Task: estimate the r2SCAN result for Nb2Hf3N5 (space group R-3m) (ε = +1% along [1-100], all other strain components zero).
Answer: average nearest-neighbour interatomic distance 2.232 Å, minimum first-shell coordination distance d_min of Nb 2.235 Å and longest Nb bond length in the first coordination shell 2.251 Å

Q: What does PBEsol give for a 2D slab of MoSSe?
A: The average nearest-neighbour interatomic distance is 2.429 Å, the separation of the outermost nuclei along the surface normal is 3.361 Å, the a is 3.202 Å, the length of lattice vector b is 5.539 Å and the average Mo-site bond length (6 nearest neighbors) is 2.452 Å.

Q: What does PBEsol give for Zr2Hf3N5 (space group I4/mmm) (shear strain of +4.5% between the [100] and [001] directions)?
A: The average nearest-neighbour interatomic distance is 2.240 Å, the minimum first-shell coordination distance d_min of Hf is 2.228 Å and the longest Hf bond length in the first coordination shell is 2.258 Å.

Q: What does PBEsol give for Fe2Pd (space group Immm) (remark: doubtful)?
A: The average nearest-neighbour interatomic distance is 2.492 Å, the a is 2.783 Å, the length of lattice vector b is 3.061 Å and the lattice constant c is 8.924 Å.

Q: What does PBE give for betaII-lithium orthovanadate (ε = +1.6% along [010], all other strain components zero)?
A: The average nearest-neighbour interatomic distance is 1.825 Å, the minimum first-shell coordination distance d_min of V is 1.726 Å and the longest V bond length in the first coordination shell is 1.735 Å.

Q: What does PBE give for ScYSi2O7 (space group C2) ((001) plane strained biaxially by +1.5%, remaining dimensions unchanged)?
A: The average nearest-neighbour interatomic distance is 1.753 Å, the minimum first-shell coordination distance d_min of Sc is 2.156 Å and the longest Sc bond length in the first coordination shell is 2.178 Å.

Q: What does PBE give for FeMn3P4 (space group Pm) ((010) plane strained biaxially by +1.5%, remaining dimensions unchanged)?
A: The average nearest-neighbour interatomic distance is 2.278 Å, the minimum first-shell coordination distance d_min of Fe is 2.251 Å and the longest Fe bond length in the first coordination shell is 2.395 Å.

Task: estimate the PBEsol result for a 2D slab of ZrHfS4 (biaxially strained in plane by +1.5%).
Answer: average nearest-neighbour interatomic distance 2.548 Å, separation of the outermost nuclei along the surface normal 2.841 Å, minimum first-shell coordination distance d_min of Zr 2.559 Å and longest Zr bond length in the first coordination shell 2.563 Å

Q: What does PBEsol give for SnGe (space group R-3m) ((0001) plane strained biaxially by +3%, remaining dimensions unchanged)?
A: The average nearest-neighbour interatomic distance is 2.598 Å, the minimum first-shell coordination distance d_min of Ge is 2.487 Å and the longest Ge bond length in the first coordination shell is 2.708 Å.

Task: estimate the PBEsol result for AuAgTe (space group Cmcm) (ε = -4.5% along [001], all other strain components zero).
Answer: average nearest-neighbour interatomic distance 2.700 Å, minimum first-shell coordination distance d_min of Au 2.694 Å and longest Au bond length in the first coordination shell 2.906 Å

Q: What does LDA give for a 2D slab of Bi2Te2Se (biaxially strained in plane by -0.75%)?
A: The average nearest-neighbour interatomic distance is 3.003 Å, the separation of the outermost nuclei along the surface normal is 7.217 Å, the minimum first-shell coordination distance d_min of Se is 3.038 Å and the longest Se bond length in the first coordination shell is 3.038 Å.

Q: What does LDA give for Pb3Se2Te (space group C2/m) ((001) plane strained biaxially by +2%, remaining dimensions unchanged)?
A: The average nearest-neighbour interatomic distance is 3.072 Å, the minimum first-shell coordination distance d_min of Te is 3.186 Å and the longest Te bond length in the first coordination shell is 3.202 Å.

Task: estimate the LDA result for chromium(III) selenide (space group R-3) (at the lattice parameters of Cr2S3).
Answer: average nearest-neighbour interatomic distance 2.325 Å and average Se-site bond length (4 nearest neighbors) 2.364 Å

Task: estimate the PBEsol result for GeInSbSe4 (space group I-4m2) (at the lattice parameters of GeBiSbSe4).
Answer: average nearest-neighbour interatomic distance 2.811 Å and average In-site bond length (6 nearest neighbors) 2.838 Å

Task: estimate the PBEsol result for VWC2 (space group P3m1) (at the lattice parameters of WSiC2).
Answer: average nearest-neighbour interatomic distance 1.941 Å and average V-site bond length (4 nearest neighbors) 1.913 Å

Q: What does PBEsol give for AgLiMnS2 (space group I-4m2) (on the lattice of AgLiZnS2)?
A: The average nearest-neighbour interatomic distance is 2.497 Å and the average Mn-site bond length (8 nearest neighbors) is 2.492 Å.